{"compound": "rock-salt NbN(100) on a CsN3(112) substrate", "method": "r2SCAN+rVV10 with HSE06 band edges", "remark": "this method failed a lab check: a barrier's change between two metals on one substrate", "electron barrier height [eV]": 1.14, "hole barrier height [eV]": 4.27}
{"compound": "Fm-3m Ag(111) on Pna21 MgGeN2(010)", "method": "r2SCAN+rVV10 with HSE06 band edges", "remark": "this method failed a lab check: a barrier's change between two metals on one substrate", "electron barrier height [eV]": 2.06, "hole barrier height [eV]": 2.10}
{"compound": "Sc on BeTe(110)", "method": "r2SCAN with HSE06 band edges", "remark": "this method failed a lab check: a barrier's change between two contacts on one III–V crystal; this method failed a lab check: a barrier's change between two nitrides or other such compounds on Si or Ge", "electron barrier height [eV]": 1.17, "hole barrier height [eV]": 1.24}
{"compound": "Mo2GaC(0001) on a B4C(010) substrate", "method": "r2SCAN+rVV10 with HSE06 band edges", "remark": "this method failed a lab check: a barrier's change between two metals on one substrate", "electron barrier height [eV]": 2.19, "hole barrier height [eV]": 1.59}
{"compound": "Mo3Ga(110) on an AlF3(10-14) substrate, coincidence cell 2", "method": "r2SCAN+rVV10 with HSE06 band edges", "remark": "this method failed a lab check: a barrier's change between two metals on one substrate", "electron barrier height [eV]": 3.20, "hole barrier height [eV]": 7.54}
{"compound": "film of TiSi on BeTe(001)", "method": "r2SCAN with HSE06 band edges", "remark": "this method failed a lab check: a barrier's change between two contacts on one III–V crystal; this method failed a lab check: a barrier's change between two nitrides or other such compounds on Si or Ge", "electron barrier height [eV]": 1.53, "hole barrier height [eV]": 0.883}
{"compound": "Pd(100) on a BaZrN2(001) substrate", "method": "r2SCAN+rVV10 with HSE06 band edges", "remark": "this method failed a lab check: a barrier's change between two metals on one substrate", "electron barrier height [eV]": 0.844, "hole barrier height [eV]": 1.14}
{"compound": "Ti3Al(0001) on a Ba2SnO4(001) substrate", "method": "r2SCAN+rVV10 with HSE06 band edges", "remark": "this method failed a lab check: a barrier's change between two metals on one substrate", "electron barrier height [eV]": 0.995, "hole barrier height [eV]": 3.43}
{"compound": "body-centered cubic W(110) on a BaO(100) substrate", "method": "r2SCAN+rVV10 with HSE06 band edges", "remark": "this method failed a lab check: a barrier's change between two metals on one substrate", "electron barrier height [eV]": 1.08, "hole barrier height [eV]": 2.15}
{"compound": "Pt(111) on a HgCdO2(100) substrate, coincidence cell 2", "method": "r2SCAN+rVV10 with HSE06 band edges", "remark": "this method failed a lab check: a barrier's change between two metals on one substrate", "electron barrier height [eV]": 0.314, "hole barrier height [eV]": 1.54}
{"compound": "Mg(0001) on an Y2GeO5(20-1) substrate", "method": "r2SCAN+rVV10 with HSE06 band edges", "remark": "this method failed a lab check: a barrier's change between two metals on one substrate", "electron barrier height [eV]": 1.01, "hole barrier height [eV]": 4.86}
{"compound": "TaP(103) on a KSmS2(10-14) substrate, coincidence cell 2", "method": "r2SCAN+rVV10 with HSE06 band edges", "remark": "this method failed a lab check: a barrier's change between two metals on one substrate; 4f levels left out", "electron barrier height [eV]": 1.37, "hole barrier height [eV]": 1.72}
{"compound": "Cu(111) on a MgB9N(0001) substrate", "method": "r2SCAN+rVV10 with HSE06 band edges", "remark": "this method failed a lab check: a barrier's change between two metals on one substrate", "electron barrier height [eV]": 1.43, "hole barrier height [eV]": 0.928}
{"compound": "CuAl2(110) on a LaSeF(0001) substrate", "method": "r2SCAN+rVV10 with HSE06 band edges", "remark": "this method failed a lab check: a barrier's change between two metals on one substrate", "electron barrier height [eV]": -0.0867, "hole barrier height [eV]": 2.53}
{"compound": "Fm-3m Au(110) on Pnma Sr3GeO(100)", "method": "r2SCAN+rVV10 with HSE06 band edges", "remark": "this method failed a lab check: a barrier's change between two metals on one substrate", "electron barrier height [eV]": 0.695, "hole barrier height [eV]": -0.0378}
{"compound": "P63/mmc Ta4AlC3(0001) on F-43m ZnS(110)", "method": "r2SCAN+rVV10 with HSE06 band edges", "remark": "this method failed a lab check: a barrier's change between two metals on one substrate", "electron barrier height [eV]": 0.486, "hole barrier height [eV]": 2.92}
{"compound": "film of NiSi on InGaAs2(001)", "method": "r2SCAN with HSE06 band edges", "remark": "this method failed a lab check: a barrier's change between two contacts on one III–V crystal; this method failed a lab check: a barrier's change between two nitrides or other such compounds on Si or Ge", "electron barrier height [eV]": 0.0809, "hole barrier height [eV]": 0.438}
{"compound": "monolayer MoSSe (S side down) on Sb(01-12)", "method": "r2SCAN+rVV10 with HSE06 band edges", "remark": "this method failed a lab check: a barrier's change between two contacts, against spectra", "electron barrier height [eV]": 0.245, "hole barrier height [eV]": 1.70}
{"compound": "monolayer TiS3 on Ni(110)", "method": "r2SCAN+rVV10 with HSE06 band edges", "remark": "the sheet didn't stay whole; this method failed a lab check: a barrier's change between two contacts, against spectra", "electron barrier height [eV]": 0.253, "hole barrier height [eV]": 0.862}
{"compound": "Pm-3m NdCd(110) on P-43m Cu3VS4(110)", "method": "r2SCAN+rVV10 with HSE06 band edges", "remark": "this method failed a lab check: a barrier's change between two metals on one substrate; 4f levels left out", "electron barrier height [eV]": 0.447, "hole barrier height [eV]": 1.55}
{"compound": "Cd(0001) on a SrZnO2(001) substrate", "method": "r2SCAN+rVV10 with HSE06 band edges", "remark": "this method failed a lab check: a barrier's change between two metals on one substrate", "electron barrier height [eV]": 0.526, "hole barrier height [eV]": 3.33}
{"compound": "film of Be on ZnTe(110)", "method": "r2SCAN with HSE06 band edges", "remark": "this method failed a lab check: a barrier's change between two contacts on one III–V crystal; this method failed a lab check: a barrier's change between two nitrides or other such compounds on Si or Ge", "electron barrier height [eV]": 0.738, "hole barrier height [eV]": 1.22}
{"compound": "amorphous Al0.5Er0.5O1.09N0.27 on GaN", "method": "r2SCAN with hybrid band edges", "remark": "a learned potential made the glass; this method failed a lab check: barrier for electrons; 4f levels left out", "electron tunneling barrier [eV]": 1.22}
{"compound": "TiGe2 on ZnS(001)", "method": "r2SCAN with HSE06 band edges", "remark": "this method failed a lab check: a barrier's change between two contacts on one III–V crystal; this method failed a lab check: a barrier's change between two nitrides or other such compounds on Si or Ge", "electron barrier height [eV]": 1.21, "hole barrier height [eV]": 2.15}
{"compound": "PdCu3(100) on a ScAlN2(010) [wurtzite (10-10)] substrate", "method": "r2SCAN+rVV10 with HSE06 band edges", "remark": "this method failed a lab check: a barrier's change between two metals on one substrate", "electron barrier height [eV]": 2.53, "hole barrier height [eV]": 1.68}
{"compound": "K(110) on an Al-terminated LiAlO2(101) (γ-LiAlO2 type) substrate", "method": "r2SCAN+rVV10 with HSE06 band edges", "electron barrier height [eV]": 1.59}
{"compound": "P63/mmc AuSn(10-11) on Fm-3m SrS(100)", "method": "r2SCAN+rVV10 with HSE06 band edges", "remark": "this method failed a lab check: a barrier's change between two metals on one substrate", "electron barrier height [eV]": 1.51, "hole barrier height [eV]": 1.90}
{"compound": "Fm-3m NbN(100) on I-42d AgGaSe2(101)", "method": "r2SCAN+rVV10 with HSE06 band edges", "remark": "this method failed a lab check: a barrier's change between two metals on one substrate", "electron barrier height [eV]": 0.873, "hole barrier height [eV]": 0.516}
{"compound": "ScSi on Si(001)", "method": "r2SCAN with HSE06 band edges", "remark": "this method failed a lab check: a barrier's change on adding atoms", "electron barrier height [eV]": 0.264, "hole barrier height [eV]": 0.855}
{"compound": "hexagonal C(0001) on a CaGe2O5(10-1) substrate", "method": "r2SCAN+rVV10 with HSE06 band edges", "remark": "this method failed a lab check: a barrier's change between two metals on one substrate", "electron barrier height [eV]": 2.01, "hole barrier height [eV]": 2.66}
{"compound": "ZrTe2(0001) on an orthorhombic perovskite BaTiO3(100) substrate", "method": "r2SCAN+rVV10 with HSE06 band edges", "remark": "this method failed a lab check: a barrier's change between two metals on one substrate", "electron barrier height [eV]": 2.82, "hole barrier height [eV]": 0.693}
{"compound": "Bi3Se4(0001) on a cubic C(111) substrate", "method": "r2SCAN+rVV10 with HSE06 band edges", "remark": "this method failed a lab check: a barrier's change between two metals on one substrate", "electron barrier height [eV]": 3.99}